PBEsol ΔSCF on r²SCAN+rVV10 geometries run on bare NiAl(110) surface, C atom (bonded to H and 2 C, and to Ni of the surface) of adsorbed MgCp2 (with a ligand detached from its metal), adsorbate coverage of 1.08 per nm² (remark: not checked against measurements; partly dissociated, with a bond stretched by over 18%) finished: core-level C 1s binding-energy shift (relative to C bonded to H, 2 C and Mg in gaseous MgCp2, after adding the adsorbate-free surface's work function) = -1.13 eV
HSE06 ΔSCF on r²SCAN+rVV10 geometries run on hydroxyl-covered monoclinic HfO₂(1̄11) with OH densities of 2.3 nm⁻² (terminal) and 2.3 nm⁻² (bridging), C atom (bonded to 3 H and Hf) of intact adsorbed HfCp2Me2, adsorbate coverage of 0.76 per nm² (remark: not checked against measurements) finished: core-level C 1s binding-energy shift (relative to C bonded to 3 H and Hf in gaseous HfCp2Me2) = -0.12 eV
r²SCAN ΔSCF on r²SCAN+rVV10 geometries run on amorphous SiO₂ slab with 2.1 –OSiMe3/nm² and 2.1 OH/nm² on its surface, C atom (in C2HF3O2; bonded to 3 F and C) of reacted CF3COOH (turned into C3H4F3O2 (with CH3 from the slab, on Si)), adsorbate coverage of 0.69 per nm² (remark: not checked against measurements; one small patch, and a learned potential made the glass; the surface is metastable, as it has a lower form; other products may be lower) finished: ΔEB(C 1s) relative to C coordinated by 3 F and one C in CF₃COOH gas = -2.11 eV, initial-state C 1s binding energy shift with respect to C bound to 3 F and another C in gaseous CF₃COOH = -1.21 eV, relaxation contribution to the C 1s chemical shift, referenced to carbon bonded to 3 F and one C in the free CF₃COOH molecule = -0.90 eV
PBEsol ΔSCF on HSE06 geometries run on SiO2 on 4H-SiC(11-20), C atom (bonded to 3 Si at 1.77 to 1.78 Å; 2.1 Å from the defect's centre; 5.5 Å into the 4H-SiC from the interface) at a Si vacancy (charge -3; spin moment 1 μB; 3.8 Å into the 4H-SiC from the interface) in a stack (remark: atoms' shifts narrowly missed their lab check; one small model of the interface; the mean of any spin-split line) finished: C 1s core-level shift relative to the mean binding energy inside defect-free 4H-SiC = -2.87 eV
r²SCAN ΔSCF on r²SCAN+rVV10 geometries run on adsorbate-free Ta(110), C atom (bonded to H and 2 C, and to 2 Ta of the surface) of intact adsorbed acetylacetone (enol), adsorbate coverage of 0.81 per nm² (remark: not checked against measurements) finished: core-level C 1s binding-energy shift (relative to C bonded to H and 2 C in gaseous Hacac, after adding the adsorbate-free surface's work function) = -1.03 eV, initial-state part of the C 1s shift (relative to C bonded to H and 2 C in gaseous Hacac, after adding the adsorbate-free surface's work function) = 2.02 eV, final-state (screening) part of the C 1s shift (relative to C bonded to H and 2 C in gaseous Hacac, after adding the adsorbate-free surface's work function) = -3.05 eV
HSE06 ΔSCF on r²SCAN+rVV10 geometries run on pristine (010) facet of β-phase Ga₂O₃, C atom (bonded to H and 2 O, and to O of the surface) of intact adsorbed HCOOH, adsorbate coverage of 0.73 per nm² (remark: not checked against measurements; the surface is metastable, as it has a lower form; at best metastable, as a reacted form is lower; a bond of the surface opens) finished: C 1s core-level shift relative to C bonded to H and 2 O in gas-phase HCOOH = -1.01 eV
r²SCAN ΔSCF on r²SCAN+rVV10 geometries run on InGaZnO₄ (amorphous, 6.9 surface OH per nm²), C atom (in C8H20N2OTa; bonded to 3 H and C; one of 5 alike) of the adsorbed product of the step O-Ta(NtBu)(NEt2)2* + H2O → O-Ta(NtBu)(NEt2)(OH)* + HNEt2 (earlier: Ta(NtBu)(NEt2)3 binds at O-H and loses NEt2 as HNEt2), adsorbate coverage of 0.86 per nm² (remark: not checked against measurements; one small patch, and a learned potential made the glass; the surface is metastable, as it has a lower form; the product may have lower forms) finished: core-level C 1s binding-energy shift (relative to C bonded to 3 H and C in gaseous Ta(NtBu)(NEt2)3, C-C 1.53 Å) = -0.64 eV, initial-state part of the C 1s shift (relative to C bonded to 3 H and C in gaseous Ta(NtBu)(NEt2)3, C-C 1.53 Å) = 0.05 eV, final-state (screening) part of the C 1s shift (relative to C bonded to 3 H and C in gaseous Ta(NtBu)(NEt2)3, C-C 1.53 Å) = -0.69 eV
r²SCAN ΔSCF on r²SCAN+rVV10 geometries run on 0.5 ML O(3-fold hollow)/Mo(110)-(2×1), C atom (bonded to 3 H and N; C-N 1.45 Å) of intact adsorbed HfCp(NMe2)3, adsorbate coverage of 0.89 per nm² (remark: not checked against measurements; at best metastable, as a reacted form is lower; the hole is probably overscreened in this small cell) finished: EB(C 1s) + Φ(adsorbate-free surface) − EB(C 1s, C bonded to 3 H and N in gas-phase HfCp(NMe2)3) = -0.55 eV
PBEsol ΔSCF on r²SCAN+rVV10 geometries run on clean wurtzite ZnO(101̄0), C atom (in C2H6Ga; bonded to 3 H and Ga; one of 2 alike) of the adsorbed product of the step GaMe3 → GaMe2* + Me*, adsorbate coverage of 0.75 per nm² (remark: not checked against measurements; the product may have lower forms) finished: ΔEB(C 1s) relative to gas-phase TMGa (C bound to 3 H and Ga) = -0.72 eV
RPBE ΔSCF on r²SCAN+rVV10 geometries run on p(2×2)-O/Pt(111) (0.25 ML, fcc hollow), C atom (in C10H9Ru; bonded to H, 2 C and Ru; one of 9 alike) of the adsorbed product of the step RuCp2 → C10H9Ru* + H* (RuCp2 dissociates at a C-H bond of a ring), adsorbate coverage of 0.94 per nm² (remark: not checked against measurements; the program warned about the relaxation's electronic state; the product may have lower forms) finished: C 1s core-level shift relative to C bonded to H, 2 C and Ru in gas-phase RuCp2 (adsorbate-free surface's work function added) = 0.44 eV
HSE06 ΔSCF on r²SCAN+rVV10 geometries run on amorphous Ta2O5 with 4.7 OH per nm², C atom (in C7H12NOZr; bonded to 3 H and N; one of 2 alike) of the adsorbed product of the step O-Zr(C5H5)(NMe2)2* + H2O → O-Zr(C5H5)(NMe2)(OH)* + HNMe2 (earlier: ZrCp(NMe2)3 binds at O-H and loses NMe2 as HNMe2), coverage 0.79 per nm² (remark: not checked against measurements; one small patch, and a learned potential made the glass; the surface is metastable, as it has a lower form; the product may have lower forms) finished: C 1s core-level shift relative to C bonded to 3 H and N in gas-phase ZrCp(NMe2)3 = -0.31 eV
PBEsol ΔSCF on r²SCAN+rVV10 geometries run on Si(100)-(2×1) with two Br atoms per dimer, one at each end, C atom (in CH3; bonded to 3 H, and to Si of the surface) of reacted GaMe3 (split into C2H6BrGa (with Br from the slab, with no bond to the surface) and CH3 (on Si)), adsorbate coverage of 0.85 per nm² (remark: not checked against measurements; other products may be lower) finished: ΔEB(C 1s) relative to gas-phase TMGa (C bound to 3 H and Ga) = -0.75 eV
r²SCAN ΔSCF on r²SCAN+rVV10 geometries run on TiN(111), with a full layer of NH in the places of the next N, C atom (in C7H13N2Ti; bonded to H, 2 C and Ti; one of 5 alike) of the adsorbed product of the step N-Ti(C5H5)(NMe2)2* + NH3 → N-Ti(C5H5)(NH2)(NMe2)* + HNMe2 (earlier: TiCp(NMe2)3 binds at N-H and loses NMe2 as HNMe2), coverage 1.08 per nm² (remark: not checked against measurements; an idealized termination; the product may have lower forms; the hole is probably overscreened in this small cell; a charge-transfer final state, so the main line may lie higher) finished: core-level C 1s binding-energy shift (relative to C bonded to H, 2 C and Ti in gaseous TiCp(NMe2)3, after adding the adsorbate-free surface's work function) = -1.79 eV, final-state (screening) part of the C 1s shift (relative to C bonded to H, 2 C and Ti in gaseous TiCp(NMe2)3, after adding the adsorbate-free surface's work function) = -1.51 eV
PBEsol ΔSCF on r²SCAN+rVV10 geometries run on bare TiO₂ anatase (101) surface, C atom (bonded to 2 C and F; one of 2 alike) of intact adsorbed hexafluorobutadiene, adsorbate coverage of 0.86 per nm² (remark: not checked against measurements; at best metastable, as a reacted form is lower) finished: C 1s ΔBE relative to C bonded to 2 C and F in the isolated gas-phase C₄F₆ molecule = -0.71 eV
PBEsol ΔSCF on r²SCAN+rVV10 geometries run on a-Si₃N₄ with 4.3 NH₂ sites and 4.3 NH sites per nm² of surface, C atom (bonded to 2 H and 2 C; one of 2 alike) of intact adsorbed BuNH2, adsorbate coverage of 0.86 per nm² (remark: not checked against measurements; one small patch, and a learned potential made the glass; the surface is metastable, as it has a lower form; a bond of the surface opens) finished: core-level C 1s binding-energy shift (relative to C bonded to 2 H and 2 C in gaseous BuNH2, a mean over 2 such atoms) = -0.50 eV
HSE06 ΔSCF on r²SCAN+rVV10 geometries run on hydroxylated α-Al₂O₃(0001) termination with 15.3 μ-OH/nm², C atom (in a molecule with no bond to the surface; bonded to 3 H and C; one of 3 alike) of intact adsorbed (3-aminopropyl)triethoxysilane, adsorbate coverage of 0.73 per nm² (remark: not checked against measurements) finished: core-level C 1s binding-energy shift (relative to C bonded to 3 H and C in gaseous APTES) = -0.25 eV
RPBE ΔSCF on r²SCAN+rVV10 geometries run on p(2×2)-O/Ir(111) (0.25 ML, fcc hollow), C atom (in C10H10Co2O4; bonded to O and Co, and to Ir of the surface) of reacted dicobalt hexacarbonyl tert-butylacetylene (split into C10H10Co2O4 (on Ir), CO (on Ir and O) and CO2 (with O from the slab, with no bond to the surface)), adsorbate coverage of 0.98 per nm² (remark: not checked against measurements; other products may be lower) finished: core-level C 1s binding-energy shift (relative to C bonded to O and Co in gaseous CCTBA, a mean over 6 such atoms, after adding the adsorbate-free surface's work function) = -1.89 eV
r²SCAN ΔSCF on r²SCAN+rVV10 geometries run on bare θ-TaN(0001), ending in Ta, C atom (in C4H12NSi; bonded to 3 H and Si) of reacted SiMe2(NMe2)2 (split into C4H12NSi (on Ta) and C2H6N (on Ta)), adsorbate coverage of 1.12 per nm² (remark: not checked against measurements; the surface is metastable, as it has a lower form; other products may be lower; the hole is probably overscreened in this small cell) finished: work-function-corrected C 1s BE shift (adsorbate-free surface Φ added) relative to C bonded to 3 H and Si in gas-phase Me2Si(NMe2)2 = -0.01 eV, final-state (screening) part of the C 1s shift (relative to C bonded to 3 H and Si in gaseous SiMe2(NMe2)2, after adding the adsorbate-free surface's work function) = -2.19 eV
PBEsol ΔSCF on r²SCAN+rVV10 geometries run on bare (100) face of diamond, reconstructed 2×1 with symmetric dimers, C atom (bonded to 3 H and C; C-C 1.51 Å) of intact adsorbed acetylacetone (enol), adsorbate coverage of 0.99 per nm² (remark: not checked against measurements; at best metastable, as a reacted form is lower) finished: C 1s binding energy shift relative to C bonded to 3 H and C in gas-phase Hacac (1.50 Å from its heavy neighbor) = -1.17 eV
all-electron r²SCAN ΔSCF on r²SCAN+rVV10 geometries run on gaseous dicarbonyl(cyclopentadienyl)cobalt (CoCp(CO)2), C atom (bonded to O and Co; one of 2 alike), free molecule finished: ΔEB(C 1s) relative to C bound to 4 H in CH₄(g) = 1.96 eV
r²SCAN ΔSCF on r²SCAN+rVV10 geometries run on bare monoclinic ZrO2(-111), C atom (in C6H18N3Zr; bonded to 3 H and N; C-N 1.47 Å; one of 5 alike) of reacted Zr(NMe2)4 (split into C6H18N3Zr (on O and Zr) and C2H6N (on Zr)), coverage 0.75 per nm² (remark: not checked against measurements; other products may be lower) finished: C 1s BE shift relative to the average over 8 C atoms with 3 H and one N neighbor in free Zr(NMe2)4 molecules = -0.34 eV, initial-state part of the C 1s shift (relative to C bonded to 3 H and N in gaseous Zr(NMe2)4, a mean over 8 such atoms) = 0.80 eV, ΔEFS(C 1s) relative to C bonded to 3 H and N in gaseous Zr(NMe2)4, averaged over 8 such atoms = -1.14 eV
r²SCAN ΔSCF on r²SCAN+rVV10 geometries run on adsorbate-free W(110), C atom (in C6H14N; bonded to H, N and 2 C; one of 2 alike) of the adsorbed product of the step SiH3(NiPr2) → SiH3* + NiPr2*, adsorbate coverage of 0.88 per nm² (remark: not checked against measurements; the product may have lower forms) finished: core-level C 1s binding-energy shift (relative to C bonded to H, N and 2 C in gaseous SiH3(NiPr2), after adding the adsorbate-free surface's work function) = -0.89 eV, initial-state part of the C 1s shift (relative to C bonded to H, N and 2 C in gaseous SiH3(NiPr2), after adding the adsorbate-free surface's work function) = 1.80 eV, final-state (screening) part of the C 1s shift (relative to C bonded to H, N and 2 C in gaseous SiH3(NiPr2), after adding the adsorbate-free surface's work function) = -2.69 eV
HSE06 ΔSCF on r²SCAN+rVV10 geometries run on bare (111) surface of cubic bixbyite In₂O₃, C atom (bonded to 3 H and Si; C-Si 1.85 Å) of intact adsorbed SiMe2(NMe2)2, adsorbate coverage of 0.56 per nm² (remark: not checked against measurements) finished: carbon 1s core-level shift (CLS) vs. the C atom with 3 H and one Si as nearest neighbours in the free SiMe2(NMe2)2 molecule = 0.05 eV
all-electron r²SCAN ΔSCF on r²SCAN+rVV10 geometries run on gaseous methylaluminium (AlMe), C atom (bonded to 3 H and Al), isolated molecule (remark: its lab check passed, but lacked some of these elements) finished: ΔEB(C 1s) relative to C bound to 4 H in CH₄(g) = -1.46 eV
PBEsol ΔSCF on r²SCAN+rVV10 geometries run on GaN(0001) with 0.75 ML OH and 0.25 ML H₂O together capping every top Ga atom, C atom (in C2H6In; bonded to 3 H and In; one of 2 alike) of the adsorbed product of the step O-H* + InMe3 → O-InMe2* + CH4, adsorbate coverage of 0.95 per nm² (remark: not checked against measurements; the slab has an unscreened polarization field; the surface is metastable, as it has a lower form; the product may have lower forms) finished: C 1s binding energy shift with respect to C bound to 3 H and one In in gaseous trimethylindium = -0.81 eV
RPBE ΔSCF on r²SCAN+rVV10 geometries run on Ru(0001), with a quarter layer of O in hcp hollows (2×2), C atom (in a molecule with no bond to the surface; bonded to 2 H, O and C) of intact adsorbed SiMe3(OEt), coverage 0.99 per nm² (remark: not checked against measurements) finished: core-level C 1s binding-energy shift (relative to C bonded to 2 H, O and C in gaseous SiMe3(OEt), after adding the adsorbate-free surface's work function) = -0.61 eV
r²SCAN ΔSCF on r²SCAN+rVV10 geometries run on bare Cu₂O(111) surface, C atom (in C3H7Cl2Si; bonded to 2 H, C and Si) of reacted Si(nPr)Cl3 (split into C3H7Cl2Si (on Cu and O) and Cl (on Cu)), adsorbate coverage of 0.81 per nm² (remark: not checked against measurements; another termination may be more stable; the surface is metastable, as it has a lower form; includes a rearrangement of the slab; other products may be lower) finished: core-level C 1s binding-energy shift (relative to C bonded to 2 H, C and Si in gaseous Si(nPr)Cl3) = -0.59 eV, initial-state part of the C 1s shift (relative to C bonded to 2 H, C and Si in gaseous Si(nPr)Cl3) = 0.71 eV, final-state (screening) part of the C 1s shift (relative to C bonded to 2 H, C and Si in gaseous Si(nPr)Cl3) = -1.30 eV
PBEsol ΔSCF on r²SCAN+rVV10 geometries run on adsorbate-free Al(111), C atom (in CH3; bonded to 3 H, and to Al of the surface) of the adsorbed product of the step OMe* → O* + CH3* (earlier: OMe is adsorbed alone), adsorbate coverage of 0.91 per nm² (remark: not checked against measurements; the product may have lower forms) finished: core-level C 1s binding-energy shift (relative to C bonded to 3 H and O in gaseous MeOH, after adding the adsorbate-free surface's work function) = -4.94 eV
r²SCAN ΔSCF on r²SCAN+rVV10 geometries run on hydroxylated hexagonal La₂O₃(0001) (10.0 OH/nm²), C atom (bonded to 3 H and C) of intact adsorbed acetic acid, adsorbate coverage of 0.83 per nm² (remark: not checked against measurements; one of several forms of this termination; the surface is metastable, as it has a lower form; at best metastable, as a reacted form is lower; a bond of the surface opens; a little less sure, as it converged slowly) finished: ΔEB(C 1s) relative to C coordinated by 3 H and one C in AcOH gas = -2.61 eV, relaxation contribution to the C 1s chemical shift, referenced to carbon bonded to 3 H and one C in the free AcOH molecule = -1.36 eV
PBEsol ΔSCF on r²SCAN+rVV10 geometries run on adsorbate-free Pd(111), C atom (in CH3; bonded to 3 H, and to Pd of the surface) of the adsorbed product of the step AlMe3 → AlMe2* + Me*, adsorbate coverage of 0.95 per nm² (remark: not checked against measurements; the product may have lower forms) finished: ΔBE(C 1s) vs. C bonded to 3 H and Al in AlMe3(g) (adsorbate-free surface work function added) = -1.13 eV
r²SCAN ΔSCF on r²SCAN+rVV10 geometries run on bare RuAl(110) surface, C atom (bonded to 2 H, C and Ru, and to Ru of the surface) of intact adsorbed (2,4-dimethylpentadienyl)(ethylcyclopentadienyl)ruthenium, adsorbate coverage of 1.00 per nm² (remark: not checked against measurements; partly dissociated, with a bond stretched by over 18%) finished: core-level C 1s binding-energy shift (relative to C bonded to 2 H, C and Ru in gaseous Ru(EtCp)(dmpd), after adding the adsorbate-free surface's work function) = -0.06 eV, initial-state part of the C 1s shift (relative to C bonded to 2 H, C and Ru in gaseous Ru(EtCp)(dmpd), after adding the adsorbate-free surface's work function) = 2.21 eV, final-state (screening) part of the C 1s shift (relative to C bonded to 2 H, C and Ru in gaseous Ru(EtCp)(dmpd), after adding the adsorbate-free surface's work function) = -2.27 eV
PBEsol ΔSCF on r²SCAN+rVV10 geometries run on bare Ge(100) in the p(2×2) buckled-dimer reconstruction, C atom (bonded to H and 2 C, and to Ge of the surface; one of 2 alike) of intact adsorbed Ru(EtCp)2, adsorbate coverage of 0.78 per nm² (remark: not checked against measurements; partly dissociated, with a bond stretched by over 18%) finished: core-level C 1s binding-energy shift (relative to C bonded to H, 2 C and Ru in gaseous Ru(EtCp)2, the lower in binding energy of 2 such) = -0.75 eV